Simulation summary

According to r2SCAN meta-GGA, an Au substitutional on Ag (Au_Ag) (next to 8 Ag, 1 Pd and 3 Pt) in PtPd₂Ag₆ [#12] (16.7% Au-doped) has a density of states within about 0.4 eV of the Fermi level of 0.296 states/eV per atom.